Simulation summary

Zn diffusion in Ir (bulk) | r²SCAN (remark: this method missed its lab check) | activation energy including any defect formation 4.11 eV